Calculated properties

Compound	Space group	Theory	Direct absorption at 589 nm [per μm]
BaTe2 (barium ditelluride)	C2/c	r2SCAN+rVV10 shifted to the HSE06 gap	27